DFT results

At the LAK on r2SCAN geometries level, an O atom (bonded to 1 In, 2 Ga and 1 Zn; 3.78 Å from the defect) at an O vacancy holding two H (charge +2; as one H on metal and a hydroxyl; the missing O was bonded to 3 Ga; nearest metals Ga at 1.6 Å, Ga at 2.1 Å, Ga at 2.7 Å, Ga at 2.9 Å and In at 3.4 Å) in amorphous InGaZnO4 (cooled at 3 K/ps) (remark: such values missed their lab check; a learned potential made the glass; includes a lasting rearrangement of the glass) shows a quadrupole coupling C_Q of ¹⁷O of -2.86 MHz.